Computed values

compound; symmetry; case; theory; remark; electron effective mass m* [m_e]
SrAlGeH; P3m1; -; rev-vdW-DF2; -; 0.22
PbZrO3; Pbam; +1% biaxial strain in the (001) plane; GGA-PBEsol; -; 0.36
CO2; Pbcn; at 1.5 GPa; r2SCAN-L; -; 0.75
CuFeCl3I; P1; -; r²SCAN; not the ground state; 1.39
GaAlSe2; P-6m2; -1% biaxial strain in the (0001) plane; rev-vdW-DF2; -; 0.55
RbCaRhF6; F-43m; -; GGA-PBEsol; -; 1.76
Zn3In2Se6; R3; +0.75% uniaxial strain along [11-20]; HSE; -; 0.15
YZrSbO6; P312; -; TASK; doubtful; 0.71
chalcopyrite CuBSe2; -; under 3 GPa pressure; r²SCAN; -; 0.42
Be2Mg3Se2Te3; R3m; (0001) biaxial strain, ε = +1%; SCAN+rVV10; -; 0.25
Si2HCl5; P2_1/c; -; rVV10; doubtful; 2.00
C22H12S2; P2_1; under 6 GPa pressure; HSE06+D3(BJ); -; 1.24